First-principles data

| Crystal | Space group | System | Theory | Electronic density of states near the Fermi level (within about 0.2 eV) [states/eV per atom] |
|---|---|---|---|---|
| Mg4AlSn(101) surface | P4/mmm | slab thickness = 3.9 Å | MS-B86bl | 0.536 |
| Mg3YCu3 | P63/m | (0001) surface, 10.9 Å film | GGA-PBEsol | 0.539 |
| Pt3Pd(0001) surface | P6_3/mmc | slab thickness = 4.6 Å | GGA-PBEsol | 1.985 |
| Ti4GeC2Bi(11-20) surface | P-6m2 | slab thickness = 4.7 Å | r2SCAN+SOC | 0.477 |